Computed values

PET-OMAD-S (machine-learned potential) gives Mo2RuAl [P4mm] a lowest zone-center optical phonon frequency (negative if imaginary) of 97.02 1/cm.